Calculated properties

Compound; Symmetry; Case; Functional; Remark; Isotropic ¹⁷O hyperfine coupling a [MHz]; Axial ¹⁷O hyperfine coupling b (A∥ = a + 2b) [MHz]; Quadrupole coupling eQVzz/h of ¹⁷O [MHz]; Net spin on the atom (in its Voronoi cell) [electrons]
monoclinic HfO2; P21/c; N on O's site next to interstitial Cu, charge -1, spin 1/2, on the O site with 4 Hf at a mean 2.20 Å, about C1 symmetry, nucleus: O with 4 Hf at 2.11 to 2.29 Å, 2.87 Å from the atom with the most spin; DD-PBE0 on HSE06 geometries; this charge is never the stable one; -15.8; -7.80; -0.45; 0.069